## cubic BAs, Cu-on-B substitution, in its lowest form at each charge
DD-r2SCAN results
remark: not checked against measurements
lowest principal value of the elastic dipole (positive if it expands the crystal) (charge -1, Fermi level at the valence band top): 4.7 eV
middle principal value of the elastic dipole (positive if it expands the crystal) (charge -1, Fermi level at the valence band top): 12.8 eV
highest principal value of the elastic dipole (positive if it expands the crystal) (charge -1, Fermi level at the valence band top): 12.8 eV

## tetragonal rutile SnO2, Au_Sn, in its lowest form at each charge
DD-r2SCAN results
remark: not checked against measurements
lowest principal value of the elastic dipole (positive if it expands the crystal) (charge +1, Fermi level at the valence band top): -8.1 eV
middle principal value of the elastic dipole (positive if it expands the crystal) (charge +1, Fermi level at the valence band top): -3.5 eV
highest principal value of the elastic dipole (positive if it expands the crystal) (charge +1, Fermi level at the valence band top): -2.7 eV

## monoclinic HfO2 in P21/c, F on O's site next to Lu on Hf's site, in its lowest form at each charge
DD-r2SCAN results
remark: the supercell may bias an open shell's anisotropy; not checked against measurements
lowest principal value of the elastic dipole (positive if it expands the crystal) (charge -1, Fermi level at the valence band top): 5.8 eV
middle principal value of the elastic dipole (positive if it expands the crystal) (charge -1, Fermi level at the valence band top): 7.9 eV
highest principal value of the elastic dipole (positive if it expands the crystal) (charge -1, Fermi level at the valence band top): 13.9 eV

## zinc-blende ZnS, (v_S–Na_Zn) defect complex, in its lowest form at each charge
HSE06 results
remark: not checked against measurements
lowest principal value of the elastic dipole (positive if it expands the crystal) (charge +1, Fermi level at the valence band top): 7.5 eV
middle principal value of the elastic dipole (positive if it expands the crystal) (charge +1, Fermi level at the valence band top): 10.2 eV
highest principal value of the elastic dipole (positive if it expands the crystal) (charge +1, Fermi level at the valence band top): 10.2 eV

## AlN, (Mg_Al–Mg_Al) defect complex, in its lowest form at each charge
HSE06 results
remark: not checked against measurements
lowest principal value of the elastic dipole (positive if it expands the crystal) (charge 0): 5.2 eV
middle principal value of the elastic dipole (positive if it expands the crystal) (charge 0): 18.8 eV
highest principal value of the elastic dipole (positive if it expands the crystal) (charge 0): 19.6 eV

## alpha-Al2O3 in R-3c, rhombohedral, (Zn_Al–La_Al) defect complex, in its lowest form at each charge
DD-r2SCAN results
remark: not checked against measurements
lowest principal value of the elastic dipole (positive if it expands the crystal) (charge -1, Fermi level at the valence band top): 20.2 eV
middle principal value of the elastic dipole (positive if it expands the crystal) (charge -1, Fermi level at the valence band top): 48.0 eV
highest principal value of the elastic dipole (positive if it expands the crystal) (charge -1, Fermi level at the valence band top): 51.9 eV

## cubic Sc2O3 in Ia-3, Al on Sc's site next to a vacancy of Sc, in the lowest form on its migration path
HSE06 results
remark: a rival form or path lies close; the pair may not be bound; not checked against measurements
lowest principal value of the elastic dipole (positive if it expands the crystal) (charge -3, Fermi level at the valence band top): 1.0 eV
middle principal value of the elastic dipole (positive if it expands the crystal) (charge -3, Fermi level at the valence band top): 2.2 eV
highest principal value of the elastic dipole (positive if it expands the crystal) (charge -3, Fermi level at the valence band top): 7.1 eV

## 4H-SiC in P6_3mc, hexagonal, (N_i–Cl_C) defect complex, in its lowest form at each charge
DD-r2SCAN results
remark: not checked against measurements
lowest principal value of the elastic dipole (positive if it expands the crystal) (charge -1, Fermi level at the valence band top): 11.5 eV
middle principal value of the elastic dipole (positive if it expands the crystal) (charge -1, Fermi level at the valence band top): 14.7 eV
highest principal value of the elastic dipole (positive if it expands the crystal) (charge -1, Fermi level at the valence band top): 51.2 eV

## low quartz (SiO2), (Sn_Si–F_O) defect complex, in its lowest form at each charge
r2SCAN results
remark: not checked against measurements
lowest principal value of the elastic dipole (positive if it expands the crystal) (charge +1, Fermi level at the valence band top): -4.6 eV
middle principal value of the elastic dipole (positive if it expands the crystal) (charge +1, Fermi level at the valence band top): 1.3 eV
highest principal value of the elastic dipole (positive if it expands the crystal) (charge +1, Fermi level at the valence band top): 8.1 eV

## GaN, (N_i–S_N) defect complex, in its lowest form at each charge
HSE06 results
remark: not checked against measurements
lowest principal value of the elastic dipole (positive if it expands the crystal) (charge 0): 19.4 eV
middle principal value of the elastic dipole (positive if it expands the crystal) (charge 0): 24.2 eV
highest principal value of the elastic dipole (positive if it expands the crystal) (charge 0): 32.8 eV

## rhombohedral perovskite AlLaO3, (H_i–Mg_Al) defect complex, in its lowest form at each charge
HSEsol results
remark: rough, as the host's stress is far from linear; not checked against measurements
lowest principal value of the elastic dipole (positive if it expands the crystal) (charge -2, Fermi level at the valence band top): 6.0 eV
middle principal value of the elastic dipole (positive if it expands the crystal) (charge -2, Fermi level at the valence band top): 21.2 eV
highest principal value of the elastic dipole (positive if it expands the crystal) (charge -2, Fermi level at the valence band top): 29.8 eV

## Si, (S_Si–Al_Si) defect complex, in its lowest form at each charge
HSE06 results
lowest principal value of the elastic dipole (positive if it expands the crystal) (charge 0): -0.7 eV
middle principal value of the elastic dipole (positive if it expands the crystal) (charge 0): 0.7 eV
highest principal value of the elastic dipole (positive if it expands the crystal) (charge 0): 8.9 eV

## wurtzite ZnO in P63mc, Ag on Zn's site next to Na on Zn's site, in its lowest form at each charge
HSE06 results
remark: not checked against measurements
lowest principal value of the elastic dipole (positive if it expands the crystal) (charge 0): 9.2 eV
middle principal value of the elastic dipole (positive if it expands the crystal) (charge 0): 10.4 eV
highest principal value of the elastic dipole (positive if it expands the crystal) (charge 0): 13.5 eV

## β-Ga2O3, (v_Ga–Ti_Ga) defect complex, in its lowest form at each charge
HSE06 results
remark: the spin is unsure; the supercell may bias an open shell's anisotropy; not checked against measurements
lowest principal value of the elastic dipole (positive if it expands the crystal) (charge +1, Fermi level at the valence band top): -6.0 eV
middle principal value of the elastic dipole (positive if it expands the crystal) (charge +1, Fermi level at the valence band top): 2.0 eV
highest principal value of the elastic dipole (positive if it expands the crystal) (charge +1, Fermi level at the valence band top): 4.7 eV

## ZrSiO4 in I4_1/amd, tetragonal, (v_O–P_Si) defect complex, in its lowest form at each charge
HSE06 results
remark: the spin is unsure; not checked against measurements
lowest principal value of the elastic dipole (positive if it expands the crystal) (charge -1, Fermi level at the valence band top): -3.1 eV
middle principal value of the elastic dipole (positive if it expands the crystal) (charge -1, Fermi level at the valence band top): -1.2 eV
highest principal value of the elastic dipole (positive if it expands the crystal) (charge -1, Fermi level at the valence band top): 1.8 eV

## tetragonal GeO2, He_i, in the lowest form on its migration path
PBEsol results
remark: not checked against measurements
lowest principal value of the elastic dipole (positive if it expands the crystal) (charge 0): 2.0 eV
middle principal value of the elastic dipole (positive if it expands the crystal) (charge 0): 2.0 eV
highest principal value of the elastic dipole (positive if it expands the crystal) (charge 0): 10.0 eV

## m-ZrO2, (Mg_Zr–Cl_O) defect complex, in its lowest form at each charge
r2SCAN results
remark: not checked against measurements
lowest principal value of the elastic dipole (positive if it expands the crystal) (charge -1, Fermi level at the valence band top): 0.0 eV
middle principal value of the elastic dipole (positive if it expands the crystal) (charge -1, Fermi level at the valence band top): 12.2 eV
highest principal value of the elastic dipole (positive if it expands the crystal) (charge -1, Fermi level at the valence band top): 15.8 eV

## hafnon (HfSiO4), Be_i, in the lowest form on its migration path
PBEsol results
remark: not checked against measurements
lowest principal value of the elastic dipole (positive if it expands the crystal) (charge +2, Fermi level at the valence band top): 3.8 eV
middle principal value of the elastic dipole (positive if it expands the crystal) (charge +2, Fermi level at the valence band top): 5.6 eV
highest principal value of the elastic dipole (positive if it expands the crystal) (charge +2, Fermi level at the valence band top): 6.8 eV

## ordered Hf0.5Zr0.5O2 in Pc, monoclinic, (W_Hf–Sr_Hf) defect complex, an ordered alloy, in its lowest form at each charge
DD-r2SCAN results
remark: not checked against measurements
lowest principal value of the elastic dipole (positive if it expands the crystal) (charge 0): 8.8 eV
middle principal value of the elastic dipole (positive if it expands the crystal) (charge 0): 13.0 eV
highest principal value of the elastic dipole (positive if it expands the crystal) (charge 0): 16.1 eV

## diamond (C), (H_i–Mg_C) defect complex, in its lowest form at each charge
DD-r2SCAN results
remark: the spin is unsure
lowest principal value of the elastic dipole (positive if it expands the crystal) (charge +1, Fermi level at the valence band top): 32.7 eV
middle principal value of the elastic dipole (positive if it expands the crystal) (charge +1, Fermi level at the valence band top): 41.1 eV
highest principal value of the elastic dipole (positive if it expands the crystal) (charge +1, Fermi level at the valence band top): 41.1 eV

## Ge, (S_Ge–Bi_Ge) defect complex, in its lowest form at each charge
DD-r2SCAN results
lowest principal value of the elastic dipole (positive if it expands the crystal) (charge +1, Fermi level at the valence band top): 3.7 eV
middle principal value of the elastic dipole (positive if it expands the crystal) (charge +1, Fermi level at the valence band top): 3.7 eV
highest principal value of the elastic dipole (positive if it expands the crystal) (charge +1, Fermi level at the valence band top): 14.5 eV

## Si2N2O in Cmc2_1, orthorhombic, (v_N–Al_Si) defect complex, in its lowest form at each charge
r2SCAN results
remark: not checked against measurements
lowest principal value of the elastic dipole (positive if it expands the crystal) (charge 0): -6.1 eV
middle principal value of the elastic dipole (positive if it expands the crystal) (charge 0): -0.1 eV
highest principal value of the elastic dipole (positive if it expands the crystal) (charge 0): 5.4 eV

## β-Si3N4, (Mg_Si–B_Si) defect complex, in its lowest form at each charge
HSE06 results
remark: the pair may not be bound; not checked against measurements
lowest principal value of the elastic dipole (positive if it expands the crystal) (charge -3, Fermi level at the valence band top): 1.3 eV
middle principal value of the elastic dipole (positive if it expands the crystal) (charge -3, Fermi level at the valence band top): 8.5 eV
highest principal value of the elastic dipole (positive if it expands the crystal) (charge -3, Fermi level at the valence band top): 9.5 eV

## GaAs, (Zn_Ga–Ga_As) defect complex, in its lowest form at each charge
DD-r2SCAN results
remark: the spin is unsure
lowest principal value of the elastic dipole (positive if it expands the crystal) (charge +1, Fermi level at the valence band top): 0.5 eV
middle principal value of the elastic dipole (positive if it expands the crystal) (charge +1, Fermi level at the valence band top): 5.6 eV
highest principal value of the elastic dipole (positive if it expands the crystal) (charge +1, Fermi level at the valence band top): 5.6 eV